Calculated properties

Sc6Te2Se (space group P-62m, No. 189)
functional: r²SCAN
shear modulus G: 54 GPa
tensile modulus: 133 GPa

Ag2HgGeTeSe3 (space group P1, No. 1), (100) face
functional: r²SCAN
remark: perhaps lowered by a distortion
γ_surf: 0.25 J/m^2